* Al substituting for W at the (211) twin boundary in C11b WSi2, one solute atom per 0.85 nm²: RPBE (remark: not checked against measurements) minimum segregation energy over all sites, relative to a substitutional site in bulk WSi2 (negative if bound) -1.25 eV